DFT results

amorphous 2:1:2 indium-gallium-zinc oxide, O atom (bonded to 3 In and 1 Ga; to 1 In, 1 Ga and 1 Zn without the defect; 2.53 Å from the defect) at an O vacancy holding two H (charge 0; as two H on metals; the missing O was bonded to 2 In, 1 Ga and 1 Zn; nearest metals Zn at 1.9 Å, In at 2.2 Å, Ga at 2.3 Å, In at 2.6 Å and Zn at 3.1 Å) / HSE06 on r²SCAN geometries (remark: such values missed their lab check; a learned potential made the glass; includes a lasting rearrangement of the glass) / ¹⁷O QCC (C_Q) -3.11 MHz
hydroxylated monoclinic ZrO2(-111), with 4.5 bridging OH per nm², carrying the product of O-H* + MoO2Cl2 → O-MoO2Cl* + HCl, reaction MoO2Cl* + H2 → MoHO2* + HCl, 1.33 nm² supercell, gas pressure 10 Pa / transition-state theory on rev-vdW-DF2//r²SCAN+rVV10 (remark: not checked against measurements; the precursor's own reaction is doubtful) / log10 of net reaction events per site per second at 150 °C, disregarding competing reactions -16.1 / log10 of net reaction events per site per second at 250 °C, disregarding competing reactions -12.5 / log10 of net reaction events per site per second at 350 °C, disregarding competing reactions -10.1 / log10 of net reaction events per site per second at 450 °C, disregarding competing reactions -8.3
bare (111) face of copper, reaction [C6H6N]* + HfCp2Cl2 → Cl* + [C6H6N]Hf(C5H5)2Cl (HfCp2Cl2 = dichlorobis(cyclopentadienyl)hafnium) at a full inhibitor layer of aniline (bound by aniline → C6H6N* + ½ H2; 5.4 per nm²), less one molecule per cell,, 1.48 nm² supercell, gas pressure 10 Pa / transition-state theory on rev-vdW-DF2//r²SCAN+rVV10 (remark: not checked against measurements; a surface atom is drawn up, over an unknown barrier; with estimated vibrations) / −k$_{B}$ d ln k$_{des}$/d(1/T) of the gaseous product at 250 °C 1.16 eV / lg(k$_{des}$/s⁻¹) for gaseous product desorption, T = 250 °C 7.5
amorphous In-Zn oxide (In:Zn = 1:3), Zn atom (bonded to 4 O at 1.94 to 1.98 Å), defect-free, quenched sample 1 / r²SCAN with semicore states (remark: such values missed their lab check; a learned potential made the glass) / ⁶⁷Zn NMR quadrupolar coupling parameter C_Q -11.7 MHz
gaseous HfCp(OH), name: (cyclopentadienyl)(hydroxo)hafnium / ωB97M-V//ωB97X-D3(BJ) / Hf 5d character of the excess-electron orbital in the relaxed anion 76 % / C 2p character of the excess-electron orbital in the relaxed anion 13 % / Hf 6s character of the excess-electron orbital in the relaxed anion 7 % / proportion of the additional electron's orbital in the relaxed negative ion not described by the free atoms' occupied shells 4 % / rms radius of the added electron's orbital at the anion equilibrium geometry 1.9 Å
gas-phase dissociation Rh(thd)(CO)2⁺ → Rh(CO)2⁺ + thd, thd: 2,2,6,6-tetramethyl-3,5-heptanedionato / ωB97M-V//ωB97X-D3(BJ) (remark: not checked against measurements; a ground state's spin is unsure) / energy of dissociation at 0 K 4.05 eV
SiOCH model surface of methylated a-SiO$_{2}$ (2.8 Si-CH$_{3}$/nm², 1.4 OH/nm²), reaction C3H9Si* + H2 → C3H10Si + H* at a full inhibitor layer of hexamethyldisilazane (bound by SiMe3(NHSiMe3) + H* → SiC3H9* + SiC3H11N; 0.7 per nm²), 1.45 nm² supercell, gas pressure 10 Pa / transition-state theory on r²SCAN+rVV10 (remark: this method missed its lab check on layers' densities and losses; one patch of a glass that a learned potential made; the slab may have a lower form) / log10 of net reaction events per site per second at 150 °C, disregarding competing reactions -28.2 / log10 of net reaction events per site per second at 250 °C, disregarding competing reactions -22.3 / log10 of net reaction events per site per second at 350 °C, disregarding competing reactions -18.3 / log10 of net reaction events per site per second at 450 °C, disregarding competing reactions -15.4
α-molybdenum ditelluride, Ge replacing Te ($\mathrm{Ge_{Te}}$), atoms exchanged with reservoirs of the pure elements / rev-vdW-DF2 with HSE06 band edges (remark: not checked against measurements) / energy of defect formation with the Fermi level at the gap centre 1.49 eV / equilibrium charge state for a mid-gap Fermi level 0.00 e
amorphous Si2N2O, reaction Si-N + NH3 → Si-NH2 + H-N of one molecule with one Si-N bond, at one 1.87 Å bond picked for a low product, with the attacked Si bonded to 1 O and 3 N, and the leaving N to 3 Si at angles of 89° and 153° to the bond / r²SCAN+rVV10 (remark: this method missed its lab check on reaction energies; a learned potential made the glass) / ΔE$_{rxn}$ (vs. free molecule + empty glass, negative = favourable) -1.15 eV
Ir(CH$_{2}$CHCH$_{2}$)(CO)$_{3}$ + HCl → IrCl(CO)$_{3}$ + CH$_{3}$CHCH$_{2}$ (gas-phase protonolysis) / transition-state theory with Eckart tunneling on CCSD(T)//ωB97X-D3(BJ) (remark: the same calculation in ωB97M-V missed its lab check on rates; part of the path wasn't followed, so the barrier may be higher; its basis overbinds saddles with such heavy atoms, so the barrier is probably too low) / log10 of the bimolecular rate constant in cm³/(molecule·s) at 100 °C (high-pressure limit) -21.6 / log10 of the bimolecular rate constant in cm³/(molecule·s) at 200 °C (high-pressure limit) -19.8 / log10 of the bimolecular rate constant in cm³/(molecule·s) at 300 °C (high-pressure limit) -18.6 / log10 of the bimolecular rate constant in cm³/(molecule·s) at 400 °C (high-pressure limit) -17.8
amorphous In-Ga oxide (In:Ga = 1:1), In atom (with a share of the trapped electrons; neighbours O at 2.09, 2.11, 2.11 and 2.13 Å; nearest metal In at 2.83 Å; 2.08 Å from the defect) at an O vacancy holding one H (charge -1; as H on metal; the missing O was bonded to 2 In and 1 Ga; nearest metals In at 1.8 Å, In at 2.1 Å, Ga at 2.1 Å, In at 3.7 Å and Ga at 3.7 Å) / LAK on r²SCAN geometries (remark: such values missed their lab check, which had only other elements; a learned potential made the glass; metals trap two of the electrons, and in HSE06 such forms are almost never as stable as charge +1) / ¹¹⁵In nuclear quadrupole coupling constant (C_Q) 225 MHz / asymmetry η$_{Q}$ of the quadrupole coupling tensor 0.50
HfO$_{2}$ (Pca2₁) doped with Ti at 9.38% of the cation sublattice, no applied stress, random alloy modelled by one Hf$_{29}$Ti$_{3}$O$_{64}$ SQS, single-domain, axis convention: 1 the longest axis, 3 parallel to P on the fluorite-referenced branch / LDA (remark: not checked against measurements) / piezoelectric modulus e$_{33}$ -1.75 C/m2 / piezoelectric modulus e$_{31}$ -2.09 C/m2 / piezoelectric modulus e$_{32}$ -1.76 C/m2 / piezoelectric modulus e$_{15}$ -0.38 C/m2 / piezoelectric modulus e$_{24}$ 0.76 C/m2
amorphous phase of InGaZnO$_{4}$ (270 K/ps quench), Ga atom (neighbours O at 1.79, 1.89, 1.94, 2.06 and 2.11 Å; nearest metal Ga at 2.97 Å; 2.51 Å from the defect) at interstitial H (charge +1; as a hydroxyl; nearest metals Ga at 2.5 Å, Ga at 2.6 Å, Ga at 2.7 Å, In at 2.8 Å and Zn at 2.8 Å) / LAK on r²SCAN geometries (remark: such values missed their lab check; a learned potential made the glass; the sign means little, as η is near 1) / ⁷¹Ga C_Q 16.5 MHz / asymmetry η$_{Q}$ of the quadrupole coupling tensor 0.89
unimolecular decomposition of CoBr$_{3}$(g) to CoBr$_{2}$(g) and Br(g) / B2GP-PLYP-D3(BJ)//ωB97X-D3(BJ) (remark: not checked against measurements) / energy required to break the bond at T = 0 K 1.30 eV
reaction Ru(C6H6)* + O* → Ru* + cyclo[CH(O)CHCHCHCHCH]* on Ru(0001) / harmonic transition-state theory on optB88-vdW//rev-vdW-DF2 (remark: the same calculation in rev-vdW-DF2 missed its lab check on barriers; the saddle is only one stage's, and another may be higher; the barrier may be too low, as DFT didn't follow the whole path; DFT didn't follow the whole path) / log₁₀(k$_{1}$/s⁻¹), forward step, per site with θ = 1 for each adsorbed reactant, T = 200 °C -13.8 / log₁₀(k$_{1}$/s⁻¹), forward step, per site with θ = 1 for each adsorbed reactant, T = 300 °C -9.5 / log₁₀(k$_{1}$/s⁻¹), forward step, per site with θ = 1 for each adsorbed reactant, T = 400 °C -6.5 / log10 of the site-normalized backward rate constant in s⁻¹ at unit coverages, 300 °C 1.1
OH-terminated amorphous Ta$_{2}$O$_{5}$ (4.7 OH nm⁻²), surface O atom (bonded to H and 2 Ta; 1.8 Å below the surface's top heavy atom; one of 2 alike) / r²SCAN on r²SCAN+rVV10 geometries (remark: one small patch, and a learned potential made the glass; the surface is metastable, as it has a lower form) / ground-state Bader charge of O -1.26 e / Bader atomic charge q(O) in the core-hole final state, hole charge counted -0.81 e